When fcc Cu Σ9 (221)[1-10] symmetrical tilt grain boundary with Si impurity (substitutional at a Cu site 0.5 Å from the GB plane, one solute per 0.77 nm²) is calculated with DFT (r2SCAN) (remark: this method missed its lab check), the segregation energy from a substitutional site in bulk Cu (negative if bound) is -0.22 eV.
When the reaction TaF5(gas) + 13/4 Si3H8(gas) ⟶ TaSi2(solid) + 5/4 SiF4(gas) + 13/2 SiH4(gas) is calculated with RPBE//rev-vdW-DF2 (remark: this method missed its lab check, putting depositions too far uphill), the electronic reaction energy is -2.54 eV, the reaction free energy with each gas at 1 bar (200 °C) is -3.86 eV, the reaction free energy with each gas at 1 bar (300 °C) is -4.11 eV and the reaction free energy with each gas at 1 bar (400 °C) is -4.34 eV.
When the reaction [C4H9S]* + MoO2Cl2 → Cl* + [C4H9S]MoO2Cl at a full inhibitor layer of butanethiol (bound by BuSH → C4H9S* + ½ H2; 6.1 per nm²) on pristine Co(0001) (cell footprint 1.47 nm², gas pressure set to 10 Pa) is calculated with transition-state theory on rev-vdW-DF2//r2SCAN+rVV10 (remark: not checked against measurements; from a constrained structure, not a true saddle; the top may be a constrained point on the way into the layer; with estimated vibrations), the Arrhenius activation energy of the reaction from the adsorbed state (400 °C) is 2.86 eV, the log10 of the rate constant of the reaction from the adsorbed state in s⁻¹ (400 °C) is -9.3, the log10 of the reverse rate constant in s⁻¹ (400 °C) is 1.8 and the log10 of the reaction probability per collision (400 °C) is -23.4.
When the hop of a single Cu impurity into an adjacent Nb vacancy in cubic Nb (space group Im-3m, cubic) (jump vector (0.5, 0.5, 0.5) in fractional coordinates, jump length 2.86 Å) is calculated with DFT (r2SCAN) (remark: not checked against measurements), the energy barrier is 0.93 eV.